Calculated properties

According to HSEsol, a (110)-oriented Mg2SeTe surface (#123) (17.1 Å thick film) has an electron affinity of 4.0 eV.

At the r2SCAN level, a (010)-oriented GeS2 surface (#43) (15.0 Å thick film) shows an electron affinity of 4.5 eV.

At the r²SCAN+rVV10 level, a (100)-oriented Cu2AlBS4 surface (#82) (12.7 Å thick film) (remark: doubtful: the cells may differ in a second way, such as a distortion that only some of them made, so their differences needn't come from the stated change) shows an electron affinity of 4.8 eV.

According to LAK, a (010)-oriented ScInN2 surface (#26) (18.3 Å thick film) has an electron affinity of 3.7 eV.

According to PBEsol+D3(BJ), a two-dimensional crystal of γ′-GaSe (layer number N = 1) has an electron affinity of 3.9 eV. Measurements on GaSe (phase not stated) find an electron affinity of 3.35 eV.

According to r2SCAN, a (100) slab of TiGeO4 (thickness: approx. 9 Å, indexing: ordered cell, substitution: Hf for outermost Ti) has an electron affinity of 3.6 eV.

According to r2SCAN, a (11-20)-oriented BaAlSnH surface (#156) (11.4 Å thick film) has an electron affinity of 3.3 eV.

At the HISS level, a (010) slab of BiSb3Te6 (thickness: approx. 8 Å, indexing: ordered cell, substitution: S for outermost Te) shows an electron affinity of 4.3 eV.

According to HSE12, a (100)-oriented Ruddlesden-Popper Ba2SnO4 surface (#139) (8.3 Å thick film) has an electron affinity of 1.3 eV.

At the r2SCAN level, a (010)-oriented BaWN3 surface (#12) (7.7 Å thick film) shows an electron affinity of 1.7 eV.

At the PBEsol+D3 level, a sheet of Sn5S2Se8 (C2/m) (1 layer) shows an electron affinity of 5.2 eV.

According to TM, a sheet of ZrTiI4 (Cm) (1 layer) has an electron affinity of 3.9 eV.